Computed values

crystal, space group, case, theory, remark, result
Ga dangling bond (backed by three As) with Mg in place of the Ga near the interface of Al2O3 on In0.5Ga0.5As(110), -, "0.8 Å into the In0.5Ga0.5As from interface 2, the lower (110) face of In0.5Ga0.5As against Al2O3", r²SCAN, one site in one model; shallow levels aren't counted, stable charge state q for EF anywhere in the In0.5Ga0.5As band gap 0.00 e
sapphire (Al2O3), -, "germanium–oxygen complex (Ge_Al–O_i), in its lowest form at each charge", HSE, the pair may not be bound; not checked against measurements, "Fermi level above EV at which the stable charge state changes between +1 and -1, for a hydrostatic volume change of -1.5% 3.749 eV; Fermi level above EV at which the stable charge state changes between +1 and -1, for a hydrostatic volume change of +1.5% 3.730 eV; ε(+1/-1) − E_VBM at +2% biaxial (001) strain 3.518 eV; ε(+1/-1) − E_VBM for the lowest-energy orientation under [100] uniaxial stress at -1% strain 3.746 eV; ε(+1/-1) − E_VBM for the lowest-energy orientation under [100] uniaxial stress at +1% strain 3.704 eV"
pristine C54 TiSi2(001), -, "surface Ti atom (bonded to 6 Si, and to C of the adsorbate; 0.1 Å below the adsorbate-free surface's top heavy atom; one of 2 alike) beside reacted CF (split into C (on Si and Ti) and F (on Ti)), coverage 0.64 per nm²", PBEsol ΔSCF on r²SCAN+rVV10 geometries, "its lab check passed, but had no case like this; the thin slab distorts; the surface is metastable, as it has a lower form; other products may be lower", Ti 2p3/2 CLS relative to the substrate component 0.45 eV
V_O with added H near the a-Hf0.5Zr0.5O2/a-SiO2 interface, -, 1.2 Å into the amorphous Hf0.5Zr0.5O2 from interface 1, TASK, one site in one model; a metastable level in HSE06; the passivant doesn't stay bonded at the defect; includes a wider rearrangement of the stack; the same calculation in HSE06 missed its lab check, thermodynamic transition level ε(+3/+2) relative to the valence band maximum of amorphous Hf0.5Zr0.5O2 4.41 eV
α-cristobalite SiO2(101) with 4.9 single silanols per nm², -, "etch step (*O)SiF2(CH3) + HF(g) + H2O(g) → *OH + H2O(g) + SiF3(CH3)(g) (HF breaking the last Si-O back bond, with H2O as the proton's relay), 1.63 nm² cell", transition-state theory on HSE06-D3(BJ)//r²SCAN+rVV10 with a ωB97M-V cluster correction, r2SCAN+rVV10 missed its lab check on barriers; the products lie above the transition state, log10 of the elementary-step rate constant in s⁻¹ from the adsorbed state at T = 25 °C -3.7; log10 of the elementary-step rate constant in s⁻¹ from the adsorbed state at T = 250 °C 3.1; log10 of the elementary-step rate constant in s⁻¹ from the adsorbed state at T = 600 °C 6.8
luzonite-type Ga0.75Al0.25As, -, "copper-on-aluminum substitution (CuAl), an ordered alloy", DD-RSH-CAM, this method missed its lab check, highest stable defect charge state 0.00 e; lowest thermodynamically stable charge state -2 e
ZrSiO4, I41/amd, "hydrogen at an interstitial site (H_i), charge +1, C1 symmetry, atom: the defect's H, with 1 O and 1 Zr as neighbours", r²SCAN, -, ∠O–H–Zr 64 deg; d(H···O) to the closest acceptor that O–H points towards 1.88 Å; oxygen–oxygen distance from the donor to the closest acceptor that its O–H bond points towards 2.86 Å; donor–hydrogen–acceptor angle for O–H and the nearest acceptor it faces (O) 166 deg
HI(a) → H(a) + I(a) step on a tetragonal WSi2(112) slab with Si termination and a pre-existing F adlayer of 14.5 atoms per nm², -, 1.24 nm² cell, harmonic transition-state theory on rev-vdW-DF2, "this method missed its lab check on clean surfaces' barriers; the layer has a lower arrangement that the search missed; the surface itself rearranges; counts from the reactant's rearranged layer; the top may be too high, as its layer is in a higher form than the reactant's; may include a further rebuilding of the surface", "log₁₀ of the reaction probability per gas-surface collision at 300 °C, without blocking by the layer -5.7"
amorphous In-Ga oxide (In:Ga = 1:1), -, "O atom (bonded to 3 In and 1 Ga; 2.98 Å from the defect) at interstitial H (charge -1; as H on metal; nearest metals Ga at 1.7 Å, In at 1.8 Å, Ga at 2.7 Å, In at 3.1 Å and Ga at 3.3 Å)", r²SCAN, "not checked against measurements; a learned potential made the glass; usually not the lowest form at this charge; includes a lasting rearrangement of the glass; without the cell's charged background, about 0.2 eV higher per unit of positive charge; with the core hole its sign may differ", initial-state O 1s core-level shift (CLS) from the mean O binding energy in the defect-free film -0.21 eV; initial-state O 1s core-level binding energy shift relative to the same atom in the defect-free structure 0.00 eV
bare W(110), -, "C atom (in C2H6Ga; bonded to 3 H and Ga) of the adsorbed product of the step GaMe3 → GaMe2* + Me*, coverage 0.88 per nm²", RPBE ΔSCF on r²SCAN+rVV10 geometries, not checked against measurements; the product may have lower forms, "C 1s CLS (ref.: C bonded to 3 H and Ga in GaMe3 gas, WF of adsorbate-free surface added) -1.36 eV"
eighth intermediate in the aqueous cleavage of the Si-N bond of SiF2-NH in the ring SiF2NH(SiH2NH)3 (a cluster model of silicon nitride) by water (helped by H3PO4), -, "3 further explicit waters, etchant at 1 mol/L, associative path; at this point: adduct", ωB97M-V/SMD//B3LYP-D4, -, WBI of the Si–N bond to the leaving group 0.53; intrinsic atomic orbital partial charge on the central silicon atom 1.89 e; leaving-nitrogen IAO charge -0.97 e; Si–O Wiberg index for the newly created bond 0.68
dissociation of adsorbed NH3 into adsorbed NH2 and H on (CH3)3CN-precovered Mo(321) (3.0 (CH3)3CN per nm²), -, 1.67 nm² cell, RPBE//rev-vdW-DF2, "the layer has a lower arrangement that the search missed; counts from the reactant's rearranged layer; the top may be too high, as its layer is in a higher form than the reactant's; the search may have missed a lower arrangement of the layer", reverse activation barrier from the separately adsorbed products 2.56 eV
"La- and Nb-codoped o-ZrO2 (Pca2₁), La at 6.25% and Nb at 6.25% of the cation sublattice", -, "(001) film at 0% biaxial strain, one quasi-random Zr28La2Nb2O64 cell, lowest unconstrained path found for polarization reversal in 32 formula units", r²SCAN+rVV10, not checked against measurements, polarization switching barrier 18.1 meV per formula unit
MoP, P-6m2, "(11-20) surface plane, WC-type structure, 16.2 Å slab, cut between atomic planes 1.62 Å apart, with Mo and P outermost on both sides, reconstructed in a cell of 3.18 × 11.21 Å, on one of the slab's two faces, for the outermost P atom", r²SCAN, r2SCAN probably overstates the clean faces' magnetism; may depend on the slab's thickness, "QTAIM atomic charge -0.69 e; shortest P-Mo interatomic distance, lower of 2 distinct values 2.423 Å; minimum P–Mo separation (largest of its 2 different values) 2.427 Å"
amorphous oxide of In and Ga in the atomic ratio 1:2, -, "O atom (bonded to 1 In and 2 Ga; 3.44 Å from the defect) at an O vacancy holding one H (charge -1; as H on metal; the missing O was bonded to 2 In and 1 Ga; nearest metals In at 1.6 Å, Ga at 1.8 Å, In at 2.5 Å, Ga at 3.1 Å and Ga at 3.3 Å)", r²SCAN, "such values missed their lab check; a learned potential made the glass; metals trap two of the electrons, and in HSE06 such forms are almost never as stable as charge +1", C_Q(¹⁷O) 5.46 MHz; asymmetry parameter η of the electric field gradient tensor 0.75
amorphous oxide of In and Zn in the atomic ratio 1:1, -, "O atom (bonded to 2 In and 2 Zn; 3.25 Å from the defect) at an O vacancy (charge +2; the missing O was bonded to 2 In and 2 Zn; nearest metals In at 2.1 Å, In at 2.2 Å, Zn at 2.4 Å, Zn at 2.7 Å and Zn at 3.3 Å)", r²SCAN, "not checked against measurements; a learned potential made the glass; without the cell's charged background, about 0.2 eV higher per unit of positive charge; with the core hole its sign may differ", initial-state O 1s core-level shift (CLS) from the mean O binding energy in the defect-free film 0.04 eV; initial-state O 1s core-level binding energy shift relative to the same atom in the defect-free structure 0.24 eV
ZrN, Fm-3m, "antimony diffusion by exchange with a vacancy, on N's site, paired with a vacancy of N, rich limits set by the pure elements or spontaneous vacancies, ignoring other compounds", RPBE on r²SCAN geometries, the same calculation in r2SCAN missed its lab check; diffusion in real samples may be far faster, Q with thermal equilibrium vacancies (Zr-rich limit) 2.66 eV; Q with thermal equilibrium vacancies (N-rich limit) 4.64 eV
adsorbate-free β-Ga2O3(010), -, "etch step *Ga + *OH + HBr(g) → *Ga-Br + H2O(g) (HBr turning OH into H2O; once the site has reacted with 1 HBr), 1.37 nm² cell", rev-vdW-DF2//r²SCAN+rVV10, "not checked against measurements; includes a rearrangement after desorption; the surface is metastable, as it has a lower form", desorption energy E_des of the volatile product 1.16 eV
adsorbate-free Ru(0001), -, "band of the antisymmetric C-H stretch of CH2 bonded to C and three Ru (one mode per cell) at the reacting site before the step ZnEt* → Zn* + Et* (earlier: ZnEt2 dissociates at its bond to Et), 1.0 nm² cell", r²SCAN+rVV10, -, average length of the stretching bonds 1.154 Å; bond-projected interatomic force constant in Cartesian coordinates 17.0 eV/Å²
amorphous oxide of In and Ga in the atomic ratio 1:5, -, "O atom (bonded to 1 In and 2 Ga at 1.85 to 2.08 Å), defect-free, quenched sample 3", HSE06 on r²SCAN geometries, such values missed their lab check; a learned potential made the glass, C_Q(¹⁷O) 5.56 MHz
monoclinic HfO2(-111) hydroxylated to 2.3 bridged and 2.3 terminal OH groups/nm², -, "O atom (in C2CoNO3; bonded to N) of the adsorbed product of the step Co(CO)3(NO) → Co(CO)2(NO)* + CO, coverage 0.76 per nm²", HSE06 ΔSCF on r²SCAN+rVV10 geometries, "not checked against measurements; the product may have lower forms; less sure, as electrons probably drifted into a level that the hole pulls down", O 1s binding energy shift relative to O bonded to N in gas-phase Co(CO)3(NO) -1.93 eV
wurtzite GaN, -, "boron–lithium complex (BGa–LiGa), charge -2, C1 symmetry, local vibrational mode: the 8th highest of 8 found about its light atoms, in a phonon gap", r²SCAN, "its lab check passed, but had no case like this; further local modes may be missing", harmonic wavenumber ν̃ 370 cm^-1; mode wavenumber in the harmonic approximation (defect B as B-10 rather than B-11) 372 cm^-1; harmonic wavenumber after ¹⁴N → ¹⁵N isotope substitution at an N site 1.55 Å from the defect B atom 365 cm^-1
"BaTiO3 (perovskite, 8 f.u. cell, 1 Na in place of Ba, 1 Ta in place of Ti)", -, "one quasi-random cell, stress-free, space group Cm", GGA-PBEsol, not checked against measurements, "lowest optical phonon frequency at q = 0 (40-atom cell, no non-analytic correction) 91 cm^-1; maximum optical phonon frequency at Γ (40-atom cell, LO–TO splitting neglected) 820 cm^-1"
CO adsorbed on the Si-terminated HfSi(210) surface (b < c < a), -, -, rev-vdW-DF2, this method missed its lab check, "adsorption energy E_ads (negative = bound) -1.43 eV; formation energy taking CH4(g), H2O(g) and H2(g) as reference states 1.32 eV"
amorphous oxide of In and Zn in the atomic ratio 5:1, -, "O atom (bonded to 3 In and 1 Zn; 2.85 Å from the defect) at an O vacancy holding two H (charge 0; as two H on metals; the missing O was bonded to 2 In and 1 Zn; nearest metals Zn at 1.9 Å, In at 2.2 Å, In at 2.4 Å, Zn at 3.2 Å and In at 3.4 Å)", HSE06 on r²SCAN geometries, such values missed their lab check; a learned potential made the glass; the structure isn't a minimum in HSE06, C_Q(¹⁷O) 1.53 MHz
the reaction Sc(Me-amd)Cp2* → ScCp2* + Me-amd* on Al/Sc-terminated Al3Sc(111) precovered with 10.3 Sc per nm², -, "2.03 nm² cell, Me-amd: N,N'-dimethylacetamidinate", rev-vdW-DF2, "this method missed its lab check on clean surfaces' barriers; the barrier may be far too high, as the path may not begin at the reactant's lowest pose; it binds differently on the clean surface; the clean surface's value is doubtful", "transition-state energy relative to that on the clean surface, both referenced to the gas phase -2.05 eV"
a-InGaZnO (In:Ga:Zn = 3:2:1), -, "O atom (neighbours Ga at 1.80 Å (which has 5 O), Zn at 2.03 Å (5 O), In at 2.11 Å (6 O)), defect-free, quenched sample 2, 1 eV broadening, energy scale calibrated to ZnO's measured peak", r²SCAN with half a core hole, not checked against measurements; a learned potential made the glass, peak absorption cross section at the oxygen K edge (1st peak out of 3) 1.32 Mb; O K-edge absorption cross section at the 2nd of 3 peaks 0.66 Mb; O K-edge XANES peak cross-section (peak 3 of 3) 0.78 Mb
O vacancy with added 2 H near the interface of SiO2 on relaxed Si0.25Ge0.75(001), -, 0.0 Å into the amorphous SiO2 from interface 1, r²SCAN, one site in one model; shallow levels aren't counted, stable charge state q for EF anywhere in the Si0.25Ge0.75 band gap 0.00 e
GaAs, F-43m, "C on Ga's site at the Ga core of the Frank partial of vacancy type, Burgers vector 1/3⟨111⟩, line along ⟨110⟩, fault plane (111), lowest core structure found, one defect per 16.0 Å of line", r²SCAN, not checked against measurements, (+1/0) transition level above the bulk valence band maximum for the defect in bulk material 0.85 eV
Zn2SnO4, P4122, interstitial P, r²SCAN with HSE06 band edges + a hydrogenic model with r²SCAN's band mass, a lower state may be missing; a charge may not be stable; the host's gap may be too narrow, (+/0) level relative to the valence band maximum 3.24 eV; (+/0) level's depth below the conduction band minimum 0.03 eV
(0001)-oriented wurtzite Al0.67Sc0.33N between shorted (110)-oriented molybdenum electrodes, -, "8 cation planes thick, ordered alloy with zigzag chains of the rarer cation, bcc Mo strained to fit the film, single domain, with Ti in place of the metal of the electrode's first plane at its top interface, at the bottom electrode", PBEsol on r²SCAN+rVV10 geometries, the same calculation in r2SCAN+rVV10 missed its lab check; an interface reacted; includes any change in the interface's bonding, ΔφBn on switching P from pointing toward the electrode to pointing away from it -0.39 eV
a regular Si-O bond near the interface of Si4O5N2 on Si(001), -, "1.4 Å into the amorphous Si4O5N2 from interface 1, total charge 0, reaction: among the atoms of Si-O + H2O, a step that breaks O-H and forms Si-O and O-H", HISS, one path at one site in one model; an end point may not be fully relaxed; not checked against measurements, ΔE_rxn 0.84 eV